Simulation summary

Calculations on Al2GaPd2 in No. 164 with PBEsol yield a formation energy per atom of -0.71 eV atom⁻¹.